Computed values

According to ωB97X-D3(BJ), the ligand redistribution VCl4(g) + AlH(CH3)2(g) → VHCl3(g) + Al(CH3)2Cl(g) has a V-H bond length in the first product (bond formed by the reaction) of 1.58 Å, a V-H Mayer BO (bond formed, product 1) of 0.96, a net atomic charge of V in the first product by Hirshfeld partitioning of 0.35 e, a d(Al–Cl) of the new bond in the second product of 2.11 Å, a Mayer bond order (MBO) of the newly formed Al–Cl bond in the second product of 1.14 and a Hirshfeld charge on Al in the second product of 0.58 e.